First-principles data

Compound & Symmetry & System & Method & Remark & Result & lab value \\
\hline
Nb2MoRu & P4/mmm & - & PET-MAD-S 1.6 (machine-learned potential) & without LO-TO splitting & highest phonon wavenumber at q = 0 (without LO–TO splitting) 255 cm^-1 & - \\
B3 AlSb & - & under uniaxial strain of +3% in the [001] direction & HSE06 & - & computed E$_{g}$^dir 2.182 eV & unstrained AlSb (zincblende, F-43m): smallest direct gap = 2.2 eV (300 K) \\
AlB$_{2}$N$_{3}$ & I$\bar{4}$m2, No. 119 & under biaxial strain of +1.6% in the (001) plane, other dimensions fixed & PBEsol & - & mean distance to the closest neighbouring atom 1.664 Å; shortest center-to-vertex distance in the B coordination polyhedron 1.626 Å; maximum distance from B to its first-shell neighbors 1.635 Å & - \\
D022 TiAl$_{3}$ & I4/mmm, No. 139 & -0.75% isotropic strain within the (001) plane & SevenNet-l3i5 (machine-learned potential) & - & min. optical phonon freq. at Γ (imag. as negative) 168.0 cm^-1 & - \\